Simulation summary

compound  case  method  remark  result
Os segregant at the coincidence interface between Cu(111) and β-Si3N4(0001)  solute coverage 1 atom per 0.50 nm², 9:1 coincidence cell, 0° rotation, Si3N4 strained -0.3% and -0.3%  DFT (r2SCAN)  this method missed its lab check; an idealized interface, with no sites tried inside the Si3N4; the conductor would break within itself first; the fracture surfaces are metastable  Rice-Wang change in cleavage work per impurity atom (negative when embrittling), impurity left on the Cu side of the cleaved interface 0.49 eV; ΔW_sep (solute on the Cu fracture surface) 0.16 J/m2
Bi-doped Σ5 (210)[001] symmetric tilt grain boundary of bcc Mo  0.89 nm² per solute atom  DFT (PBEsol)  only its sign in r2SCAN was checked against measurements  effect of solute on work of separation, per solute atom, Rice-Wang (positive = cohesion-enhancing, negative = embrittling), without solute rearrangement to other surface sites -2.27 eV
Al-for-Si substitution at the (114)[1-10] symmetric tilt grain boundary in MoSi2 with the C11b structure  0.81 nm² per solute atom  DFT (PBEsol)  not checked against measurements; the fracture surfaces are metastable  effect of solute on work of separation, per solute atom, Rice-Wang (positive = cohesion-enhancing, negative = embrittling), without solute rearrangement to other surface sites 0.17 eV
Zn at the coincidence interface of Mo(110) with TiN(001)  one solute atom per 0.84 nm², matched at 12:10 surface cells, rotated by 26.2°, TiN strained by -1.9% and -4.1%  DFT (PBEsol)  the same calculation in r2SCAN missed its lab check; an idealized interface, with no sites tried inside the TiN; the fracture surfaces are metastable  Rice-Wang change in cleavage work per impurity atom (negative when embrittling), impurity left on the Mo side of the cleaved interface -1.57 eV
Ta substituting for Si at the (114)[1-10] symmetric tilt grain boundary in C11b WSi2  one solute atom per 0.82 nm²  DFT (r2SCAN)  not checked against measurements; the fracture surfaces are metastable  solute-induced change in the work of separation per solute atom in the Rice-Wang model, lowest-energy site on either fracture surface (negative = embrittling) -0.36 eV; Δ(2γ_int), solute at its most stable site on either fracture surface -0.07 J/m2; surface binding energy of the solute with respect to a substitutional site in bulk WSi2, most stable site on either fracture surface, negative for binding -2.47 eV
Ni on Al sites at the (211) twin boundary in θ-CuAl2  0.74 nm² per solute atom  RPBE  not checked against measurements  solute-induced change in the work of separation per solute atom in the Rice-Wang model, lowest-energy site on either fracture surface (negative = embrittling) -0.06 eV
W at the Σ7 symmetric tilt GB with (321) boundary plane and [-111] rotation axis in fcc Cu  0.96 nm² per solute atom  DFT (r2SCAN)  only its sign was checked against measurements  solute-induced change in the work of separation per solute atom in the Rice-Wang model, lowest-energy site on either fracture surface (negative = embrittling) 0.05 eV; Δ(2γ_int), solute at its most stable site on either fracture surface 0.01 J/m2
Co substituting for Ni at the coincidence interface of NiAl(110) with Si-terminated 3C-SiC(111)  one solute atom per 1.16 nm², matched at 10:14 surface cells, rotated by 10.9°, SiC strained by 1.4% and -0.6%  DFT (r2SCAN)  this method missed its lab check; an idealized interface, with no sites tried inside the SiC  ΔW_sep per solute atom (Rice-Wang), solute on the NiAl fracture surface, negative for embrittlement 0.25 eV; ΔW_sep (solute on the NiAl fracture surface) 0.03 J/m2
Cu substituting for Al at the RuAl(110)/Si-terminated 3C-SiC(111) coincidence interface  solute coverage 1 atom per 1.64 nm², 13:20 coincidence cell, 16.1° rotation, SiC strained 0.8% and -1.3%  DFT (PBEsol)  the same calculation in r2SCAN missed its lab check; an idealized interface, with no sites tried inside the SiC  ΔW_sep per solute atom (Rice-Wang), solute on the RuAl fracture surface, negative for embrittlement 0.69 eV
Ti substituting for Si at the coincidence interface of tetragonal WSi2(110) with Si-terminated 3C-SiC(111)  solute coverage 1 atom per 0.71 nm², 4:9 coincidence cell, 0.2° rotation, SiC strained -1.7% and -2.5%  DFT (r2SCAN)  this method missed its lab check; an idealized interface, with no sites tried inside the SiC; includes a transfer of charge that parted faces wouldn't have  ΔW_sep per solute atom (Rice-Wang), solute on the SiC fracture surface, negative for embrittlement 2.03 eV; ΔW_sep (solute on the SiC fracture surface) 0.46 J/m2
Sn at the coincidence heterointerface of Rh(111) on Si-terminated 3C-SiC(111)  solute coverage 1 atom per 0.75 nm², 4:3 coincidence cell, 30° rotation, SiC strained 0.7% and 0.7%  DFT (PBEsol)  the same calculation in r2SCAN missed its lab check; an idealized interface, with no sites tried inside the SiC; the conductor would break within itself first  Rice-Wang change in cleavage work per impurity atom (negative when embrittling), impurity left on the Rh side of the cleaved interface -1.39 eV
Al substituting for Ti at the coincidence interface of C54 TiSi2(001) with bcc Ta(110)  one solute atom per 1.18 nm², matched at 6:15 surface cells, rotated by 10.7°, Ta strained by 1.6% and 0.2%, with a the shortest axis and c the longest  RPBE  the same calculation in r2SCAN missed its lab check; an idealized interface, with no sites tried inside the Ta; the conductor would break within itself first  Rice-Wang change in cleavage work per impurity atom (negative when embrittling), impurity left on the Ta side of the cleaved interface -0.05 eV
C54 TiSi2(001)/TaN(0001) (WC type, Ta-terminated) coincidence interface with P at a substitutional Si site  solute density one per 1.38 nm², 7:19 coincidence cell, 4.2° rotation, TaN strained by -1.2% and -1.8%, cell setting with a shortest and c longest  RPBE  the same calculation in r2SCAN missed its lab check; an idealized interface, with no sites tried inside the TaN; the conductor would break within itself first  ΔW_sep per solute atom (Rice-Wang), solute on the TaN fracture surface, negative for embrittlement -0.90 eV
Cu-for-Si substitution at the commensurate tetragonal MoSi2(110)/β-Si3N4(0001) interface  solute coverage 1 atom per 0.53 nm², 3:1 coincidence cell, 29.9° rotation, Si3N4 strained 3.1% and 2.8%  RPBE  the same calculation in r2SCAN missed its lab check; an idealized interface, with no sites tried inside the Si3N4; the fracture surfaces are metastable  ΔW_sep per solute atom (Rice-Wang), solute on the MoSi2 fracture surface, negative for embrittlement -0.95 eV
Zr at the Σ3 (112)[1-10] symmetric tilt grain boundary in bcc W  one solute atom per 0.74 nm²  DFT (r2SCAN)  only its sign was checked against measurements  solute-induced change in the work of separation per solute atom in the Rice-Wang model, lowest-energy site on either fracture surface (negative = embrittling) -1.47 eV; Δ(2γ_int), solute at its most stable site on either fracture surface -0.32 J/m2
Cl substituting for Co at the coincidence interface of B20 CoSi(001) with TiN(001)  solute coverage 1 atom per 0.77 nm², 4:9 coincidence cell, 0° rotation, TiN strained -2.4% and -2.4%  DFT (r2SCAN)  this method missed its lab check; an idealized interface, with no sites tried inside the TiN; r2SCAN probably overstates its magnetism; the host has moments that may be an artifact; the interface was relaxed in a higher electronic state  ΔW_sep per solute atom (Rice-Wang), solute on the TiN fracture surface, negative for embrittlement -4.06 eV; ΔW_sep (solute on the TiN fracture surface) -0.85 J/m2
Ag segregated to the coincidence interface between Cu(111) and W(110)  solute coverage 1 atom per 1.11 nm², 10:8 coincidence cell, 5.3° rotation, W strained -0.3% and -2.3%  DFT (PBEsol)  the same calculation in r2SCAN missed its lab check; an idealized interface, with no sites tried inside the W; the conductor would break within itself first  Rice-Wang change in cleavage work per impurity atom (negative when embrittling), impurity left on the W side of the cleaved interface -0.46 eV
W substituting for Ti at the coherent interface of C54 TiSi2(001) with O-terminated α-quartz SiO2(0001)  one solute atom per 0.59 nm², matched at 1:1 surface cells, rotated by 0.1°, SiO2 strained by -2.9% and -3.4%, with a the shortest axis and c the longest  DFT (r2SCAN)  this method missed its lab check; an idealized interface, with no sites tried inside the SiO2; the host has moments that may be an artifact; the conductor would break within itself first; the fracture surfaces are metastable; the bare oxygen-rich face may have a lower form  ΔW_sep per solute atom (Rice-Wang), solute on the TiSi2 fracture surface, negative for embrittlement -0.20 eV; ΔW_sep (solute on the TiSi2 fracture surface) -0.05 J/m2
Cl on the N site at the (11-21) twin boundary in WC-type TaN  0.66 nm² per solute atom  DFT (PBEsol)  not checked against measurements  solute-induced change in the work of separation per solute atom in the Rice-Wang model, lowest-energy site on either fracture surface (negative = embrittling) -4.77 eV
Ga at the Σ7 symmetric tilt grain boundary with [0001] tilt axis and (21-30) boundary plane in hcp Ru  0.61 nm² per solute atom  DFT (r2SCAN)  only its sign was checked against measurements; the host has moments that may be an artifact  effect of solute on work of separation, per solute atom, Rice-Wang (positive = cohesion-enhancing, negative = embrittling), without solute rearrangement to other surface sites -0.88 eV; W_sep(segregated) − W_sep(clean), as-cleaved solute position -0.23 J/m2
interstitial C at the Σ3 (111)[1-10] symmetric tilt grain boundary in fluorite NiSi2  0.88 nm² per solute atom  DFT (r2SCAN)  not checked against measurements  solute-induced change in the work of separation per solute atom in the Rice-Wang model, lowest-energy site on either fracture surface (negative = embrittling) 0.01 eV; Δ(2γ_int), solute at its most stable site on either fracture surface 0.00 J/m2
F at the coincidence boundary between Ru (0001) and trigonal α-quartz SiO2 (0001) terminated by O  solute coverage 1 atom per 0.82 nm², 13:4 coincidence cell, 13.9° rotation, SiO2 strained -0.9% and -0.9%  DFT (PBEsol)  the same calculation in r2SCAN missed its lab check; an idealized interface, with no sites tried inside the SiO2; a lower, rearranged form isn't counted; may depend strongly on the coverage; the fracture surfaces are metastable; the bare oxygen-rich face may have a lower form  Rice-Wang change in cleavage work per impurity atom (negative when embrittling), impurity left on the Ru side of the cleaved interface -1.05 eV
Ag at the coincidence interface of Cu(111) with two sheets of 2H-MoS2  solute coverage 1 atom per 1.04 nm², 19:12 coincidence cell, 6.6° rotation, MoS2 strained -0.2% and -0.2%  r²SCAN+rVV10  the same calculation in r2SCAN missed its lab check; an idealized interface, with no sites tried inside the MoS2  Rice-Wang change in cleavage work per impurity atom (negative when embrittling), impurity left on the Cu side of the cleaved interface -0.35 eV; ΔW_sep (solute on the Cu fracture surface) -0.05 J/m2
Co dopant at the coincidence-site-lattice interface between Mo(110) and two stacked graphene sheets  a single solute atom per 1.12 nm², 16:22 in-plane cell ratio, misoriented by 6.2°, graphene strained -0.1%/-2.6%  RPBE+D4  the same calculation in r2SCAN missed its lab check; an idealized interface, with no sites tried inside the graphene; its dispersion energy is unsure; its electronic state is unsure  Rice-Wang change in cleavage work per impurity atom (negative when embrittling), impurity left on the Mo side of the cleaved interface -0.11 eV
Mo at the coincidence interface of Rh(111) with N-terminated TiN(111)  one solute atom per 1.00 nm², matched at 16:13 surface cells, rotated by 13.9°, TiN strained by -0.4% and -0.4%  RPBE  the same calculation in r2SCAN missed its lab check; an idealized interface, with no sites tried inside the TiN  Rice-Wang change in cleavage work per impurity atom (negative when embrittling), impurity left on the Rh side of the cleaved interface 0.19 eV
Hf dopant at the coincidence-site-lattice interface between Cu(111) and two stacked graphene sheets  a single solute atom per 0.66 nm², 12:13 in-plane cell ratio, misoriented by 16.1°, graphene strained -1.5%/-1.5%  r²SCAN+rVV10  the same calculation in r2SCAN missed its lab check; an idealized interface, with no sites tried inside the graphene  Rice-Wang work-of-separation change ΔW_sep per segregated atom ending up on the exposed graphene (positive if strengthening) 5.57 eV; ΔW_sep per area, solute on the graphene fracture surface 1.36 J/m2
La at the coincidence interface of Cu(111) with N-terminated TiN(111)  one solute atom per 0.66 nm², matched at 4:3 surface cells, rotated by 30°, TiN strained by -2.4% and -2.4%  RPBE  the same calculation in r2SCAN missed its lab check; an idealized interface, with no sites tried inside the TiN; may depend strongly on the coverage; the two sides sheared, so it depends on the coverage  ΔW_sep per solute atom (Rice-Wang), solute on the TiN fracture surface, negative for embrittlement -3.86 eV
Mn substituting for Ti at the coincidence interface of C54 TiSi2(001) with Ti-terminated TiN(111)  solute density one per 1.38 nm², 7:19 coincidence cell, 4.2° rotation, TiN strained by -3.1% and -3.6%, cell setting with a shortest and c longest  DFT (r2SCAN)  this method missed its lab check; an idealized interface, with no sites tried inside the TiN; the host has moments that may be an artifact; the interface was relaxed in a higher electronic state; the conductor would break within itself first  ΔW_sep per solute atom (Rice-Wang), solute on the TiN fracture surface, negative for embrittlement 1.19 eV; ΔW_sep (solute on the TiN fracture surface) 0.14 J/m2
S at the Au Σ11 (113) symmetric tilt GB with [1-10] tilt axis (fcc)  0.71 nm² per solute atom  RPBE  only its sign in r2SCAN was checked against measurements  effect of solute on work of separation, per solute atom, Rice-Wang (positive = cohesion-enhancing, negative = embrittling), without solute rearrangement to other surface sites -1.30 eV
W_Al substitutional defect at the Al3Sc(111)/Ti(0001) coincidence-lattice interface  solute coverage 1 atom per 0.87 nm², 1:4 coincidence cell, 0° rotation, Ti strained -1.6% and -1.6%  DFT (PBEsol)  the same calculation in r2SCAN missed its lab check; an idealized interface, with no sites tried inside the Ti; the conductor would break within itself first  Rice-Wang change in cleavage work per impurity atom (negative when embrittling), impurity left on the Ti side of the cleaved interface 2.46 eV
Ti-for-Al substitution at the NiAl(110)‖w-AlN(000-1) (N-terminated) coincidence interface  solute coverage 1 atom per 0.93 nm², 8:11 coincidence cell, 12.4° rotation, AlN strained 3.7% and -2.7%  DFT (r2SCAN)  this method missed its lab check; an idealized interface, with no sites tried inside the AlN; the conductor would break within itself first; includes a transfer of charge that parted faces wouldn't have  ΔW_sep per solute atom (Rice-Wang), solute on the AlN fracture surface, negative for embrittlement -2.73 eV; ΔW_sep (solute on the AlN fracture surface) -0.47 J/m2
silver at the coincidence-lattice interface between Mo(110) and bcc Ta(110)  solute coverage 1 atom per 0.63 nm², 9:8 coincidence cell, 19.5° rotation, Ta strained 1.1% and 1.1%  RPBE  the same calculation in r2SCAN missed its lab check; an idealized interface, with no sites tried inside the Ta; an atom of the conductor has entered the other material  Rice-Wang change in cleavage work per impurity atom (negative when embrittling), impurity left on the Ta side of the cleaved interface -2.87 eV